Crystal & Theory & Tc obtained by solving the anisotropic Eliashberg equations [K] \\
\hline
L11 NiCu & anisotropic Eliashberg theory in PBEsol & 0.0 \\